Simulation summary

1. antiperovskite Mn₃AlC, constrained to the Mn₃GaC lattice: DFT (PBE) near-Fermi-level density of states (DOS, window half-width ≈ 0.2 eV) 0.778 states/eV per atom, electron spin polarization in an energy window around EF -42.27 %, maximum spin magnetic moment on a single atom 1.365 μ_B, polarization-averaged intraband plasma energy 3.366 eV, directionally averaged resistivity–mean free path product 11.58 10⁻¹⁶ Ω m² [experiment: unstrained Mn3AlC (perovskite type, Pm-3m): ordered moment 1.25 μB (for Mn)]
2. TiNb₅ [P2/m, #10]: DFT (PBEsol) near-Fermi-level density of states (DOS, window half-width ≈ 0.2 eV) 1.452 states/eV per atom
3. Li2AuCuCd4 [R3m], on the lattice of Li2AuAgCd4: RPBE near-Fermi-level density of states (DOS, window half-width ≈ 0.2 eV) 0.303 states/eV per atom
4. MoTiSe4, sheet: r2SCAN meta-GGA near-Fermi-level density of states (DOS, window half-width ≈ 0.2 eV) 0.523 states/eV per atom